With PET-MAD-S 1.6 (machine-learned potential), we obtain for Mo12As3P (space group Fm-3) an E_f of -0.08 eV atom⁻¹.

Calculations on Cd4SnSe5 (space group I4/mmm, tetragonal) with MACE-MPA-0 (machine-learned potential) yield an E_f of -0.48 eV atom⁻¹.

With rev-vdW-DF2, we obtain for Ba2MgCd4Al3 (space group P-4m2, tetragonal) (remark: doubtful: it includes the strain energy of another functional's geometry) an E_f of -0.24 eV atom⁻¹.

With DFT-PBEsol, we obtain for HfTaSeTe3 (space group Pm, monoclinic) (remark: doubtful: it includes the strain energy of another functional's geometry) an E_f of -0.66 eV atom⁻¹.

Calculations on TaHfW2 (space group Fm-3m, cubic) with RPA@r2SCAN yield an E_f of 0.09 eV atom⁻¹.

With r2SCAN+rVV10, we obtain for Ni4BSi (space group P4/mmm) (remark: doubtful: it includes the strain energy of another functional's geometry) an E_f of -0.29 eV atom⁻¹.

With WC, we obtain for Ni3Pd (space group Imm2, orthorhombic) (remark: doubtful: it includes the strain energy of another functional's geometry) an E_f of 0.09 eV atom⁻¹.

With RPA@r2SCAN, we obtain for CdGeN2 (space group R-3m, rhombohedral) an E_f of 0.75 eV atom⁻¹.

With DFT (r2SCAN), we obtain for Pb3Sn2HgTe6 (space group C2/m) an E_f of -0.33 eV atom⁻¹.

With hybrid DFT (HSE06), we obtain for NbPtSe2Te2 (space group P-3m1, trigonal) (remark: doubtful: it includes the strain energy of another functional's geometry) an E_f of -0.50 eV atom⁻¹.

With PET-OMat-S (machine-learned potential), we obtain for SrPt2P2 (space group I4/mmm, tetragonal) an E_f of -0.73 eV atom⁻¹.

With MACE-MPA-0 (machine-learned potential), we obtain for TaTi2C2 (space group P63/mmc, hexagonal) an E_f of -0.67 eV atom⁻¹.

Calculations on CsKCuBrCl6 (space group P4/nmm) with hybrid DFT (HSE06) yield an E_f of -1.02 eV atom⁻¹.

With PBEsol+SOC, we obtain for In3Se (space group Imm2) (remark: doubtful: it includes the strain energy of another functional's geometry) an E_f of -0.16 eV atom⁻¹.

Calculations on ZrI2 (space group R-3, rhombohedral) with PET-MAD-S 1.6 (machine-learned potential) (remark: doubtful: it includes the strain energy of another functional's geometry) yield an E_f of -1.11 eV atom⁻¹. When ZrI2 (phase not stated) is measured, the formation enthalpy is -259 kJ/mol (298 K).

With r2SCAN+D3(BJ), we obtain for VPt2Te6 (space group P-3m1, trigonal) an E_f of -0.44 eV atom⁻¹.

With vdW-DF-C09, we obtain for SbB3P3As (space group Cm, monoclinic) (remark: doubtful: it includes the strain energy of another functional's geometry) an E_f of 0.18 eV atom⁻¹.

Calculations on MnCoNbSi2 (space group I-4m2) with MACE-MPA-0 (machine-learned potential) (remark: not the ground state) yield an E_f of -0.46 eV atom⁻¹.

With MACE-MPA-0 (machine-learned potential), we obtain for HfZr2S6 (space group P-3m1) an E_f of -1.34 eV atom⁻¹.

With MACE-MPA-0 (machine-learned potential), we obtain for Ba2Cd4Si3GeO14 (space group Pm, monoclinic) an E_f of -2.33 eV atom⁻¹.

Calculations on Y2Pt3PdCd2 (space group P3m1, trigonal) with r2SCAN+SOC yield an E_f of -0.89 eV atom⁻¹.

Calculations on Cu6SnTeS8 (space group F-43m, cubic) with DFT (r2SCAN) yield an E_f of -0.15 eV atom⁻¹.

With vdW-DF3-opt1, we obtain for Hf4Ru5Li (space group P4/mmm, tetragonal) an E_f of -0.56 eV atom⁻¹.

Calculations on NiPtAgCuAl4 (space group Pmm2, orthorhombic) with SOGGA yield an E_f of -0.36 eV atom⁻¹.